First-principles data

wurtzite aluminum nitride [P63mc, No. 186], migration of the K interstitial, path: the lowest for long-range travel within one plane, charge +1 | GGA-PBEsol (remark: depends on the cell's size; a rival form or path lies close; not checked against measurements) | minimum eigenvalue of ΔP_ij = P_ij(saddle) − ⟨P_ij(ground state)⟩, averaged over orientations, P being the elastic dipole tensor (positive for expansion) -5.4 eV | middle eigenvalue of ΔP = P_saddle − ⟨P_ground state⟩, with ⟨ ⟩ the average over orientations (positive for lattice expansion) 11.4 eV | ΔP_max, largest principal elastic dipole of the transition state after subtracting the orientation-averaged ground-state dipole (positive for dilatation of the crystal) 12.8 eV
polar orthorhombic (Pca21) ZrO2 with Ba on 3.12% of the cation sites and compensating vacancies on 1.56% of the O sites, (111) film at -2% biaxial strain, one quasi-random Zr31BaO63 cell, uniform polarization reversal with the polar and spacer layers swapping roles | r²SCAN+rVV10 | V/N_cation at the transition state 34.00 Å^3 | calculated band-gap energy (at the transition state) 4.2 eV
zinc-blende gallium arsenide [F-43m, No. 216], O–vacancy complex (O_As–v_Ga), charge -1, spin 1/2, about Cs symmetry, nucleus: Ga with 4 As at 2.46 to 2.50 Å, 2.47 Å from the atom with the most spin, mean of 2 alike | DD-PBE0 on HSE06 geometries (remark: the isotropic part lacks core polarization) | gallium-69 contact hyperfine constant 36.6 MHz | Ga-69 dipolar hyperfine constant A_dip (A∥ = A_iso + 2A_dip) 10.2 MHz
underdense amorphous InGaZnO4 of density 4.75 g/cm³, In atom (bonded to 5 O; 2.80 Å from the defect) at interstitial H (charge -1; as H on metal; nearest metals In at 1.9 Å, In at 2.1 Å, In at 2.8 Å, In at 2.8 Å and Zn at 2.9 Å) | LAK on r²SCAN geometries (remark: such values missed their lab check, which had only other elements; a learned potential made the glass; the structure isn't a minimum in HSE06; usually not the lowest form at this charge; the sign means little, as η is near 1) | ¹¹⁵In quadrupolar coupling constant C_Q 282 MHz
baddeleyite (zirconium dioxide), In substituting for Zr (In_Zr), total magnetic moment 2 μB for q = +1 and 1 μB for q = 0 | HSE06 (remark: the same atoms are lower as another defect) | mass-weighted displacement ΔQ between charge states +1 and 0 2.65 amu^½ Å | largest shift in atomic position between the relaxed +1 and 0 charge states 0.18 angstrom
aqueous cleavage of the Si-O bond of Si(OH)F2-OSiH3 (a cluster model of SiO2) by water (helped by acetic acid), 3 additional explicit water molecules, 1 M etchant, associative mechanism | LC-ωPBE-D3(BJ)/SMD//B3LYP-D4 (remark: this method missed its lab check) | ΔG of the reactant complex vs. separated reactants (25 °C) 13.5 kJ mol⁻¹ | G_rel of the 1st TS (forming Si–O bond, 25 °C, zero at separated reactants) 35.3 kJ mol⁻¹ | ΔG for forming the first intermediate, an adduct, from the separate reactants at 25 °C 15.2 kJ mol⁻¹ | relative Gibbs energy of TS2 (2 H transfers, 25 °C, separated reactants = 0) 26.9 kJ mol⁻¹ | G_rel of intermediate 2 (adduct, 25 °C, reference: reactants at infinite separation) 24.4 kJ mol⁻¹ | relative Gibbs energy of the third transition state (hydrogen transfer, 25 °C, separated reactants = 0) 36.9 kJ mol⁻¹
monoclinic hafnia, F–H complex (F_i–H_i), charge state -1, total spin 1/2, approximate point group C1 | DD-PBE0 on HSE06 geometries (remark: this charge is never the stable one) | summed spin population Σρ(F) 0.00 electrons | summed spin population Σρ(H) 0.01 electrons | summed spin population Σρ(Hf) 0.65 electrons | summed spin population Σρ(O) 0.34 electrons
Mo(110) surface with a 1/2 ML (2×1) oxygen overlayer in threefold sites, C atom (bonded to 3 H and C) of intact adsorbed MeCHO, adsorbed at an areal density of 0.89/nm² | RPBE ΔSCF on r²SCAN+rVV10 geometries (remark: not checked against measurements) | core-level C 1s binding-energy shift (relative to C bonded to 3 H and C in gaseous MeCHO, after adding the adsorbate-free surface's work function) -2.22 eV
(0001) face of ruthenium with 25% of its hcp hollows filled by oxygen in a 2×2 superstructure, C atom (in C6H18N3Si; bonded to 3 H and N; one of 6 alike) of reacted SiH(NMe2)3 (split into C6H18N3Si (on O) and H (on Ru)), adsorbed at an areal density of 0.99/nm² | r²SCAN ΔSCF on r²SCAN+rVV10 geometries (remark: not checked against measurements; other products may be lower) | initial-state part of the C 1s shift (relative to C bonded to 3 H and N in gaseous SiH(NMe2)3, after adding the adsorbate-free surface's work function) 1.70 eV
CH2N adsorbate on the mixed molybdenum/nitrogen termination of beta-Mo2N(001) | rev-vdW-DF2 | nearest surface Mo distance from adsorbate C 2.23 angstrom | nearest surface Mo distance from adsorbate N 2.13 angstrom | r(C–H) within the adsorbate 1.10 angstrom | r(C–N) within the adsorbate 1.41 angstrom
clean, distorted cubic TaN(100) surface, surface Ta atom (bonded to 5 N, and to P of the adsorbate; 0.6 Å below the adsorbate-free surface's top heavy atom) beside intact adsorbed PH3, adsorbed at an areal density of 0.65/nm² | r²SCAN+rVV10 (remark: the thin slab distorts; the surface is metastable, as it has a lower form) | d_min(Ta–N) 2.20 angstrom | max. Ta-N bond distance 2.28 angstrom | r(Ta_surf–P_ads) 2.58 angstrom
gas-phase reaction [ZnH(SMe)]2 → 2 ZnH(SMe) | PBE0-D3(BJ) (remark: not checked against measurements) | dissociation enthalpy at 298 K 118.8 kJ mol⁻¹ | ΔS_rxn at 298 K and 1 bar 172 J/(mol K)
gas-phase dissociative electron attachment e⁻ + SiCl2(NCMe) → SiCl(NCMe)⁻ + Cl, NCMe: acetonitrile | PBE0-D3(BJ)//ωB97X-D3(BJ) (remark: not checked against measurements) | thermodynamic threshold energy at 0 K 2.54 eV
splitting of adsorbed CH3CH2CH2 into adsorbed CH3CH2CH and one hydrogen adatom on the silicon-terminated (10-11) plane of hexagonal MoSi2 | r²SCAN+rVV10//rev-vdW-DF2 (remark: not checked against measurements) | reaction energy with each species adsorbed separately -0.16 eV
titanium nitride (TiN) [Fm-3m, No. 225], under equibiaxial tensile strain in the (100) plane, relaxed along the normal | r²SCAN (remark: past the first instability in r2SCAN) | volumetric strain under a biaxial strain of 6% 9.7 % | volumetric strain under a biaxial strain of 8% 13.0 % | volumetric strain under a biaxial strain of 10% 16.5 % | volumetric strain under a biaxial strain of 12% 20.1 % | volumetric strain under a biaxial strain of 14% 23.7 % | volumetric strain under a biaxial strain of 16% 27.4 %
gas-phase dissociative electron attachment e⁻ + BCl2(dmae) → BCl2 + dmae⁻, dmae: 2-dimethylaminoethoxo | r²SCAN-D4//ωB97X-D3(BJ) (remark: not checked against measurements) | thermodynamic threshold energy at 0 K 4.24 eV
gaseous AlCl2(OEt), name: dichloro(ethoxo)aluminium | r²SCAN-D4//ωB97X-D3(BJ) (remark: not checked against measurements) | first vertical ionization energy 10.29 eV | first adiabatic ionization energy 9.68 eV | EA_adiab 1.04 eV | vertical detachment energy of the anion 2.43 eV
Co(CO)3(ads) → Co(CO)2(ads) + CO(ads) on Co(0001) | r²SCAN+rVV10//rev-vdW-DF2 (remark: this method puts whole depositions too far uphill; a ligand is bound by another atom than usual) | reaction energy with each species adsorbed separately 0.16 eV
TiN(100) (bare) vs. a-Si3N4 (NH2: 4.3 nm⁻², NH: 4.3 nm⁻²), initial uptake of bis(ethylcyclopentadienyl)ruthenium after the inhibitor aniline (100 Pa; a layer with a one-molecule gap in each cell wherever it stays), precursor partial pressure 10 Pa | transition-state theory on r²SCAN+rVV10 (no better than guessing on published processes) (remark: this method missed its lab check on sticking probabilities; first steps on ideal surfaces, not a film's selectivity; one patch of a glass that a learned potential made; the slab has a lower form; this approach missed its lab check on selectivity; uptake on Si3N4 is rough; uptake on TiN(100) may be too low) | decades of uptake selectivity, TiN(100) over Si3N4, at 150 °C -30.0 | decades of uptake selectivity, TiN(100) over Si3N4, at 250 °C -24.1 | decades of uptake selectivity, TiN(100) over Si3N4, at 350 °C -20.2
4H-silicon carbide [P63mc, No. 186], Cu substituting for C (Cu_C), Wyckoff 2a site, 4-fold coordinated by Si, mean neighbour distance 1.89 Å | r²SCAN (remark: the spin is unsure) | unpaired electron number in the q = +3 state 0.0 | unpaired electron number in the q = +2 state 1 | unpaired electron number in the q = -2 state 1 | local magnetic moment on the Cu atom in charge state +2, within its PAW sphere 0.15 μ_B | local magnetic moment on the Cu atom in charge state -2, within its PAW sphere 0.19 μ_B
bare W(110) surface, reaction Mo(PhEt)2 → C16H19Mo* + H* (by C-H scission; Mo(PhEt)2 = bis(ethylbenzene)molybdenum) at a full inhibitor layer of aniline (bound by aniline → C6H6N* + ½ H2; 2.0 per nm²), lateral cell area: 1.48 nm² | optB88-vdW//r²SCAN+rVV10 (remark: not checked against measurements; a structure isn't fully relaxed) | apparent activation energy relative to the separated reactants -0.76 eV | inhibitor-induced shift in transition-state energy (inhibited minus uninhibited surface, each at its best site) 2.13 eV | final-state energy with products adsorbed, relative to reactants at infinite separation -1.43 eV
amorphous Si3N4 with 4.3 NH2 and 4.3 NH per nm², B atom (bonded to 3 Cl, and to N of the surface) of intact adsorbed BCl3, coverage 0.86 per nm² | r²SCAN ΔSCF on r²SCAN+rVV10 geometries (remark: its lab check passed, but had no case like this; one small patch, and a learned potential made the glass; the surface is metastable, as it has a lower form) | boron 1s ionisation energy referred to the adsorbate-free surface's vacuum level after calibration against a single measured line 196.33 eV
electron-induced heterolytic cleavage GeH2Br2 → GeH2Br⁺ + Br⁻ in the gas phase | CCSD(T)//ωB97X-D3(BJ) (remark: not checked against measurements) | thermodynamic threshold energy at 0 K 8.02 eV
Cu2O(100) with 5.6 bridging OH per nm² (a model of copper's native oxide), reaction MoCl5 → MoCl4* + Cl*, 1.43 nm² cell | rev-vdW-DF2//r²SCAN+rVV10 (remark: r2SCAN+rVV10 missed its lab check on barriers; a lower path may exist; a spin crossing wasn't calculated) | apparent activation energy relative to the separated reactants -1.41 eV